Simulation summary

crystal  space group  case  experiment  theory  remark  E_form [eV/atom]
ordered Ba0.5Sr0.5S3  C2, #5  1 + 1 superlattice  -  DFT-PBEsol  -  -1.09
Nb2S3  P21/m  -  -  DFT (LDA)  doubtful: it includes the strain energy of another functional's geometry  -1.29
V2CoIrNi2Si6  Pc, #7  2 + 2 superlattice  -  DFT-r2SCAN  -  -0.45
Pd2AgZn  P4/mmm, #123  -  -  DFT-PBEsol  -  -0.35
LiCuSiS3  P1, #1  1 + 1 superlattice  -  DFT-PBEsol  -  -0.77
3R-niobium disulfide  R3m, #160  -  NbS2 (phase not stated): formation enthalpy -356 kJ/mol, or -1.23 eV/atom (298.15 K)  r2SCAN+D3(BJ)  -  -1.28
Ta4Al3Si3  P2/m  1 + 1 superlattice  -  DFT-PBEsol  -  -0.30
ScInTe2  P-6m2  2 + 2 superlattice  -  DFT (LDA)  doubtful: it includes the strain energy of another functional's geometry  -0.78
NiAs-type AlAs  P63/mmc  -  AlAs (F-43m): formation enthalpy -28 kcal/mol, or -0.607 eV/atom  OFR2  -  -0.29
CoNiIr4Si4  P-3m1  2 + 2 superlattice  -  DFT-r2SCAN  -  -0.59
NiPdB  P4/nbm  2 + 2 superlattice  -  DFT-PBEsol  -  -0.20
Cr4BC  P4/mbm, #127  2 + 2 superlattice  -  SevenNet-0 (machine-learned potential)  -  -0.33
Y6Ru4ZnCd  P4/mmm, #123  1 + 1 superlattice  -  DFT-r2SCAN  -  -0.40
Ca4LaLuGe2N2  P4/mmm, #123  2 + 2 superlattice  -  DFT-PBEsol  -  -0.98
chalcopyrite magnesium silicon arsenide  I-42d, #122  -  -  r2SCAN+D4  -  -0.42
BaMgBiH  P4/nmm, #129  -  -  SOGGA  -  -0.65
Sc2Ag2Cu2InGa  P-4m2, #115  2 + 2 superlattice  -  DFT-PBEsol  -  -0.33
CdHgOTe  I2_12_12_1, #24  1 + 1 superlattice  -  DFT-r2SCAN  -  -0.48
Sr2Ni2Cu2SiGe  P3m1, #156  2 + 2 superlattice  -  DFT-r2SCAN  -  -0.39
TiCrAu10  Pmmm, #47  1 + 1 superlattice  -  MS0  doubtful: it includes the strain energy of another functional's geometry  -0.15
SrNiPdGaSi  Pma2, #28  2 + 2 superlattice  -  SevenNet-0 (machine-learned potential)  -  -0.65
TiMoS2Se2  P3m1, #156  -  -  DFT-HSE06  doubtful: it includes the strain energy of another functional's geometry  -1.02
Pt2Cu3Au3  P2/c, #13  2 + 2 superlattice  -  DFT-PBEsol  -  -0.06
ZrTiSi  Pma2  2 + 2 superlattice  -  DFT-r2SCAN  -  -0.63